With DFT-PBEsol, we obtain for orthorhombic ordered Ta₀.₅Nb₀.₅Bi (Imm2) a lowest q = 0 optical phonon frequency ν_opt (minus sign if imaginary) of 81.74 cm⁻¹.